Relaxed structures from a DFT study of Sb on Ga's site in Ga7AlAs8 (F-43m)

They can include metastable forms and reference structures, such as a clean host or a free molecule. Learned potentials proposed many of the starting structures, and made any amorphous part.

A periodic cell (Al4As32Ga27Sb), relaxed in r2SCAN:
64
Lattice="0 11.3396 0 -11.3396 0 0 0 0 11.3396" pbc="T T T"
Ga -5.638 5.633 0.004
Al -0.008 5.664 0.008
Ga -8.441 8.447 0.043
Al -5.679 11.337 0.013
Ga -2.772 2.772 0.086
Ga -8.477 2.914 0.074
Ga -2.908 8.481 0.064
As -1.261 1.278 1.26
As -7.09 1.427 1.437
As -4.232 4.236 1.422
As -7.032 7.037 1.439
As -1.431 7.085 1.43
As -9.954 4.265 1.458
As -4.257 9.961 1.453
As -9.795 9.815 1.633
Ga -2.763 0.101 2.763
Ga -5.664 2.85 2.847
Ga -0.087 2.771 2.771
Ga -8.511 5.673 2.843
Ga -5.661 8.513 2.841
Ga -8.483 0.076 2.934
Ga -2.853 5.67 2.852
Ga -0.065 8.481 2.906
As -4.233 1.424 4.233
As -1.422 4.235 4.232
As -9.971 1.455 4.278
As -7.093 4.264 4.259
As -9.923 7.081 4.271
As -4.27 7.091 4.27
As -7.081 9.927 4.269
As -1.453 9.96 4.256
Ga -5.636 0.004 5.636
Ga -0.005 5.633 5.637
Ga -8.512 2.847 5.664
Ga -2.848 2.85 5.663
Al -5.686 5.676 5.685
Ga -8.515 8.519 5.682
Ga -2.842 8.513 5.66
Al -0.013 11.337 5.679
As -7.034 1.446 7.034
As -1.44 7.037 7.031
As -1.438 1.427 7.09
As -9.918 4.266 7.085
As -4.259 4.265 7.093
As -7.1 7.097 7.099
As -9.934 9.937 7.096
As -4.269 9.927 7.081
Ga -8.443 0.055 8.443
Ga -0.044 8.446 8.44
Ga -2.935 0.077 8.482
Ga -5.664 2.848 8.511
Ga -0.074 2.913 8.476
Ga -8.523 5.691 8.523
Ga -2.844 5.673 8.511
Ga -5.682 8.518 8.514
As -9.825 1.62 9.825
As -1.634 9.816 9.795
As -7.086 4.267 9.918
As -9.945 7.097 9.944
As -4.271 7.081 9.923
As -7.095 9.937 9.933
As -4.279 1.456 9.97
As -1.458 4.265 9.953
Sb -10.643 10.629 10.643

A periodic cell (Al4As32Ga27Sb, charge +1, atomic moments summing to 0.6 μB), relaxed in r2SCAN:
64
Lattice="0 11.3396 0 -11.3396 0 0 0 0 11.3396" pbc="T T T"
Ga -8.467 2.877 0.023
Ga -5.671 5.672 0.005
Ga -2.853 8.492 0.008
Al -5.673 11.338 -0.001
Sb -0.029 11.314 0.049
As -7.069 1.429 1.414
As -9.916 4.275 1.415
As -4.262 4.283 1.423
As -7.06 7.082 1.422
As -1.411 7.098 1.411
As -4.247 9.934 1.411
As -1.553 1.614 1.538
As -9.728 9.792 1.538
Ga -5.662 2.848 2.836
Ga -8.495 5.681 2.835
Ga -2.835 5.69 2.835
Ga -5.653 8.508 2.835
Ga -8.441 0.034 2.882
Ga -11.31 2.902 2.882
Ga -0.005 8.478 2.861
Ga -2.867 11.338 2.861
As -7.088 4.256 4.246
As -1.415 9.929 4.239
As -9.929 1.415 4.255
As -4.268 1.425 4.27
As -1.424 4.279 4.259
As -9.919 7.076 4.269
As -4.258 7.085 4.26
As -7.065 9.919 4.258
Al -0.006 -0.001 5.661
Ga -8.502 2.84 5.656
Ga -2.839 2.852 5.662
Al -5.676 5.668 5.67
Ga -0.012 5.672 5.673
Ga -8.492 8.505 5.662
Ga -2.833 8.51 5.655
Ga -5.671 11.331 5.672
As -7.072 1.434 7.071
As -1.413 1.434 7.065
As -9.909 4.27 7.07
As -4.25 4.263 7.085
As -7.081 7.093 7.084
As -1.418 7.091 7.068
As -9.91 9.933 7.063
As -4.253 9.925 7.067
Ga -2.88 0.052 8.441
Ga -11.293 8.468 8.441
Ga -5.664 2.845 8.498
Ga -0.029 2.884 8.46
Ga -8.499 5.68 8.497
Ga -2.836 5.688 8.493
Ga -5.657 8.507 8.493
Ga -8.46 11.317 8.46
As -1.523 9.823 9.745
As -9.842 1.503 9.835
As -4.266 1.419 9.924
As -7.077 4.267 9.91
As -1.423 4.273 9.91
As -9.925 7.079 9.923
As -4.26 7.085 9.922
As -7.071 9.921 9.909
Ga -2.895 2.906 11.299
Al -0.006 5.672 11.338
Ga -8.437 8.448 11.298

A periodic cell (Al4As32Ga27Sb, charge +2), relaxed in HSE06:
64
Lattice="0 11.3396 0 -11.3396 0 0 0 0 11.3396" pbc="T T T"
Ga -8.451 2.888 0.04
Ga -5.668 5.674 0.003
Al -0.006 5.665 0.002
Al -5.675 11.333 0.001
Ga -2.88 8.46 0.058
As -7.076 1.416 1.412
As -9.924 4.263 1.412
As -4.26 4.252 1.419
As -7.088 7.081 1.421
As -1.428 7.062 1.422
As -4.277 9.913 1.423
As -1.498 1.482 1.497
As -9.857 9.841 1.497
Ga -5.672 2.838 2.836
Ga -8.502 5.667 2.836
Ga -2.853 5.662 2.847
Ga -5.677 8.487 2.848
Ga -8.465 0.047 2.875
Ga -11.294 2.875 2.876
Ga -0.063 8.46 2.875
Ga -2.879 11.277 2.875
As -4.254 1.423 4.25
As -7.086 4.255 4.246
As -9.917 7.086 4.25
As -9.929 1.411 4.268
As -1.426 4.255 4.256
As -4.265 7.074 4.262
As -7.085 9.915 4.256
As -1.426 9.913 4.273
Ga -8.5 2.841 5.656
Ga -2.842 2.839 5.667
Al -5.678 5.661 5.673
Ga -0.005 5.672 5.663
Ga -8.5 8.498 5.667
Ga -2.852 8.488 5.673
Ga -5.667 11.335 5.663
Al -0.007 11.334 5.67
As -7.076 1.432 7.069
As -1.418 1.416 7.072
As -9.907 4.266 7.071
As -4.251 4.256 7.081
As -7.083 7.089 7.081
As -1.423 7.081 7.082
As -9.924 9.922 7.071
As -4.259 9.915 7.082
Ga -0.045 2.887 8.448
Ga -8.453 11.294 8.447
Ga -2.88 0.048 8.463
Ga -5.661 2.841 8.493
Ga -8.498 5.678 8.495
Ga -2.84 5.668 8.496
Ga -11.293 8.461 8.463
Ga -5.671 8.5 8.497
As -9.827 1.513 9.823
As -4.273 1.413 9.925
As -7.072 4.266 9.903
As -1.417 4.263 9.919
As -9.929 7.066 9.924
As -4.254 7.085 9.912
As -1.501 9.84 9.852
As -7.077 9.923 9.919
Sb -11.329 0.01 11.322
Ga -2.878 2.872 11.289
Ga -8.468 8.461 11.289

A periodic cell (Al4As32Ga27Sb, charge +1, net moment 1 μB), relaxed in HSE06 with forces of up to 0.12 eV/Å left:
64
Lattice="0 11.3396 0 -11.3396 0 0 0 0 11.3396" pbc="T T T"
Al -5.676 0.001 0.007
Ga -8.485 2.867 0.039
Ga -5.694 5.659 0.019
Al -0.012 5.676 0.007
Ga -2.876 8.477 0.015
Sb -0.062 11.291 0.059
As -7.074 1.43 1.422
As -9.922 4.279 1.421
As -4.267 4.275 1.431
As -7.078 7.087 1.431
As -1.421 7.098 1.417
As -4.254 9.932 1.416
As -1.545 1.595 1.54
As -9.758 9.809 1.54
Ga -5.669 2.846 2.847
Ga -8.506 5.683 2.847
Ga -2.843 5.689 2.84
Ga -5.663 8.509 2.839
Ga -8.452 0.048 2.89
Ga -11.306 2.903 2.889
Ga -0.02 8.477 2.871
Ga -2.876 11.333 2.872
As -1.422 9.931 4.25
As -9.934 1.421 4.27
As -4.284 1.419 4.278
As -7.092 4.26 4.253
As -1.435 4.274 4.263
As -9.934 7.07 4.277
As -4.266 7.086 4.262
As -7.078 9.917 4.262
Al -0.013 0.001 5.671
Ga -8.506 2.845 5.668
Ga -2.852 2.846 5.665
Al -5.68 5.669 5.676
Ga -0.022 5.659 5.69
Ga -8.505 8.499 5.665
Ga -2.843 8.508 5.659
Ga -5.695 11.329 5.69
As -7.096 1.434 7.093
As -1.427 1.43 7.07
As -9.918 4.256 7.092
As -4.257 4.261 7.088
As -7.09 7.092 7.086
As -1.434 7.086 7.075
As -9.922 9.927 7.068
As -4.267 9.916 7.073
Ga -2.895 0.047 8.446
Ga -11.305 8.46 8.447
Ga -5.673 2.846 8.502
Ga -0.044 2.867 8.48
Ga -8.507 5.679 8.502
Ga -2.851 5.683 8.502
Ga -5.669 8.5 8.501
Ga -8.486 11.309 8.48
As -1.544 9.81 9.754
As -4.274 1.42 9.929
As -9.869 1.484 9.864
As -7.096 4.256 9.914
As -1.426 4.278 9.918
As -9.932 7.079 9.929
As -4.282 7.07 9.93
As -7.074 9.927 9.917
Ga -2.895 2.902 11.301
Ga -8.45 8.46 11.301

A periodic cell (Al4As32Ga27Sb), relaxed in HSE06:
64
Lattice="0 11.3396 0 -11.3396 0 0 0 0 11.3396" pbc="T T T"
Ga -8.559 2.792 0.03
Ga -5.717 5.636 0.014
Sb -0.276 11.07 0.273
As -7.055 1.444 1.419
As -9.908 4.296 1.417
As -4.269 4.301 1.427
As -7.056 7.083 1.424
As -1.394 7.141 1.389
As -4.211 9.96 1.39
As -1.549 1.715 1.544
As -9.641 9.8 1.548
Ga -2.85 0.073 2.846
Ga -2.817 5.723 2.813
Ga -11.283 8.501 2.848
Ga -5.633 8.536 2.809
Ga -8.41 0.044 2.891
Ga -11.307 2.943 2.892
Ga -5.657 2.863 2.852
Ga -8.489 5.693 2.851
As -9.92 1.431 4.249
As -4.251 7.106 4.245
As -1.395 9.961 4.207
As -4.298 1.419 4.294
As -7.093 4.258 4.27
As -1.431 4.3 4.265
As -9.932 7.054 4.293
As -7.052 9.921 4.265
Ga -2.814 8.535 5.628
Al 0 0.012 5.658
Ga -8.514 2.839 5.69
Ga -2.857 2.863 5.653
Ga -0.019 5.637 5.712
Al -5.67 5.682 5.665
Ga -8.489 8.496 5.652
Ga -5.717 11.335 5.713
As -4.269 9.92 7.047
As -7.138 1.409 7.134
As -1.424 1.443 7.051
As -9.944 4.217 7.132
As -4.275 4.258 7.089
As -7.092 7.08 7.088
As -1.429 7.083 7.053
As -9.907 9.93 7.052
Ga -2.896 0.043 8.405
Ga -11.306 8.458 8.408
Ga -5.694 2.839 8.51
Ga -8.512 5.658 8.507
Ga -2.856 5.693 8.485
Ga -5.657 8.496 8.485
Ga -0.035 2.792 8.554
Ga -8.563 11.319 8.557
As -1.552 9.8 9.637
As -4.254 1.431 9.917
As -7.137 4.217 9.939
As -1.421 4.295 9.904
As -9.92 7.097 9.916
As -4.297 7.054 9.928
As -7.056 9.931 9.902
As -10.048 1.309 10.044
Al -5.663 0.012 11.336
Ga -2.897 2.944 11.303
Al -0.001 5.69 11.336
Ga -8.412 8.458 11.302
Ga -2.853 8.501 11.279

A periodic cell (Al4As32Ga27Sb, charge +2), relaxed in DD-RSH-CAM with forces of up to 0.11 eV/Å left:
64
Lattice="0 11.3396 0 -11.3396 0 0 0 0 11.3396" pbc="T T T"
Ga -8.453 2.887 0.039
Ga -5.667 5.674 0.003
Al -0.007 5.664 0.003
Al -5.676 11.332 0.002
Ga -2.879 8.461 0.059
As -7.074 1.414 1.409
As -9.926 4.264 1.409
As -4.258 4.251 1.418
As -7.09 7.083 1.42
As -1.425 7.06 1.419
As -4.28 9.916 1.42
As -1.494 1.475 1.493
As -9.864 9.845 1.493
Ga -5.671 2.838 2.835
Ga -8.503 5.668 2.835
Ga -2.853 5.662 2.847
Ga -5.678 8.487 2.848
Ga -8.468 0.046 2.872
Ga -11.294 2.872 2.873
Ga -0.064 8.46 2.874
Ga -2.878 11.276 2.874
As -4.254 1.423 4.249
As -7.083 4.257 4.247
As -9.916 7.087 4.249
As -9.933 1.407 4.27
As -1.425 4.253 4.255
As -4.268 7.072 4.265
As -7.087 9.916 4.254
As -1.423 9.915 4.275
Ga -8.5 2.841 5.655
Ga -2.841 2.838 5.667
Al -5.679 5.66 5.674
Ga -0.005 5.673 5.663
Ga -8.501 8.499 5.667
Ga -2.851 8.488 5.674
Ga -5.667 11.334 5.663
Al -0.007 11.333 5.671
As -7.076 1.433 7.07
As -1.415 1.414 7.07
As -9.907 4.266 7.071
As -4.252 4.258 7.079
As -7.081 7.087 7.079
As -1.422 7.082 7.084
As -9.926 9.925 7.069
As -4.258 9.916 7.084
Ga -0.045 2.886 8.449
Ga -8.454 11.294 8.448
Ga -2.876 0.047 8.466
Ga -5.661 2.841 8.494
Ga -8.498 5.679 8.495
Ga -2.839 5.669 8.497
Ga -11.293 8.464 8.466
Ga -5.671 8.5 8.498
As -9.827 1.512 9.824
As -4.275 1.408 9.929
As -7.072 4.266 9.903
As -1.414 4.265 9.921
As -9.933 7.064 9.928
As -4.253 7.086 9.912
As -1.496 9.844 9.859
As -7.075 9.926 9.922
Sb -11.325 0.014 11.319
Ga -2.874 2.869 11.29
Ga -8.471 8.465 11.289

A periodic cell (Al4As32Ga27Sb, charge +1, net moment 1 μB), relaxed in DD-RSH-CAM:
64
Lattice="0 11.3396 0 -11.3396 0 0 0 0 11.3396" pbc="T T T"
Al -5.676 0.002 0.006
Ga -8.492 2.86 0.036
Ga -5.691 5.662 0.015
Al -0.01 5.677 0.006
Ga -2.872 8.481 0.01
Sb -0.073 11.281 0.068
As -7.073 1.426 1.417
As -9.925 4.28 1.417
As -4.269 4.276 1.43
As -7.075 7.083 1.431
As -1.415 7.098 1.41
As -4.255 9.938 1.411
As -1.539 1.598 1.535
As -9.755 9.814 1.534
Ga -5.67 2.847 2.846
Ga -8.505 5.683 2.847
Ga -2.842 5.691 2.837
Ga -5.662 8.511 2.837
Ga -8.449 0.043 2.889
Ga -11.308 2.904 2.89
Ga -0.014 8.481 2.867
Ga -2.872 11.338 2.867
As -9.934 1.418 4.268
As -4.279 1.421 4.275
As -7.091 4.262 4.26
As -1.436 4.277 4.265
As -9.932 7.073 4.275
As -4.268 7.084 4.264
As -7.076 9.918 4.265
As -1.415 9.937 4.25
Al -0.01 0.002 5.671
Ga -8.51 2.844 5.673
Ga -2.851 2.847 5.665
Al -5.682 5.671 5.678
Ga -0.019 5.661 5.687
Ga -8.505 8.501 5.665
Ga -2.842 8.511 5.658
Ga -5.691 11.333 5.687
As -7.097 1.428 7.093
As -1.421 1.426 7.068
As -9.925 4.255 7.094
As -4.265 4.262 7.086
As -7.091 7.088 7.087
As -1.435 7.083 7.072
As -9.925 9.931 7.069
As -4.269 9.918 7.072
Ga -2.893 0.044 8.445
Ga -11.308 8.459 8.444
Ga -5.677 2.843 8.505
Ga -0.042 2.861 8.487
Ga -8.509 5.676 8.505
Ga -2.852 5.682 8.501
Ga -5.67 8.501 8.5
Ga -8.491 11.312 8.486
As -1.538 9.813 9.751
As -4.272 1.418 9.931
As -9.892 1.46 9.887
As -7.098 4.255 9.921
As -1.421 4.28 9.922
As -9.935 7.081 9.93
As -4.278 7.074 9.928
As -7.073 9.93 9.921
Ga -2.893 2.904 11.304
Ga -8.448 8.459 11.305

A periodic cell (Al4As32Ga27Sb), relaxed in DD-RSH-CAM with forces of up to 0.14 eV/Å left:
64
Lattice="0 11.3396 0 -11.3396 0 0 0 0 11.3396" pbc="T T T"
Ga -8.567 2.784 0.025
Ga -5.72 5.633 0.014
Sb -0.29 11.056 0.286
As -7.052 1.446 1.413
As -9.906 4.299 1.411
As -4.267 4.3 1.427
As -7.057 7.085 1.424
As -1.39 7.143 1.386
As -4.209 9.964 1.387
As -1.545 1.716 1.54
As -9.64 9.804 1.544
Ga -2.847 0.075 2.842
Ga -2.815 5.723 2.811
Ga -11.282 8.504 2.845
Ga -5.633 8.538 2.808
Ga -8.409 0.049 2.889
Ga -11.302 2.945 2.89
Ga -5.655 2.862 2.852
Ga -8.49 5.695 2.852
As -4.254 7.103 4.248
As -1.391 9.964 4.205
As -9.923 1.428 4.251
As -4.299 1.415 4.295
As -7.091 4.26 4.271
As -1.431 4.298 4.263
As -9.936 7.053 4.293
As -7.054 9.921 4.263
Ga -2.813 8.537 5.628
Al -0.002 0.011 5.658
Ga -8.514 2.84 5.691
Ga -2.857 2.862 5.651
Ga -0.019 5.634 5.715
Al -5.671 5.681 5.666
Ga -8.491 8.496 5.651
Ga -5.72 11.335 5.716
As -1.417 1.445 7.047
As -9.906 9.937 7.048
As -4.267 9.92 7.049
As -7.142 1.409 7.138
As -9.944 4.213 7.136
As -4.276 4.26 7.087
As -7.09 7.079 7.086
As -1.429 7.085 7.054
Ga -2.893 0.048 8.404
Ga -11.301 8.46 8.406
Ga -5.695 2.839 8.51
Ga -8.512 5.658 8.507
Ga -2.857 5.695 8.486
Ga -5.655 8.496 8.486
Ga -0.03 2.784 8.562
Ga -8.569 11.323 8.565
As -1.548 9.805 9.636
As -4.256 1.427 9.92
As -7.141 4.212 9.939
As -1.415 4.299 9.902
As -9.923 7.094 9.92
As -4.298 7.054 9.932
As -7.052 9.937 9.901
As -10.067 1.29 10.062
Al -5.663 0.011 11.338
Ga -2.895 2.945 11.298
Al -0.002 5.69 11.338
Ga -8.41 8.46 11.297
Ga -2.849 8.504 11.277
